Computed values

Formula & Symmetry & Functional & Volume [Å³/atom] \\
\hline
LaCuNiGe2 & #119 & PET-OMat-S (machine-learned potential) & 18 \\
W2TaVC4 & R-3m & MACE-MPA-0 (machine-learned potential) & 10 \\